First-principles data

## cluster of 2 Al atoms on the clean rutile TiO$_2$(110) surface, most stable isomer lying flat on the surface
r²SCAN+rVV10 results
remark: an atom lies within the surface; the lowest form lies wholly beneath the top layer; depends on the slab's thickness
smallest Al-Al separation within the cluster: 2.97 Å
shortest distance to a surface O atom: 1.79 Å
overall charge state of the cluster from Bader charge analysis: 5.15 e
net spin magnetization of the cluster by Hirshfeld partitioning: 0.0 Bohr magnetons
adhesion energy from a single-point free-cluster reference at the supported geometry (positive if bound): 8.45 eV